First-principles data

Compound	Space group	Method	Theoretical band gap [eV]
Ag2LiAsSe4	I-4, tetragonal	HISS+SOC	1.87
Mo2TiTe6	R-3, rhombohedral	r²SCAN	0.00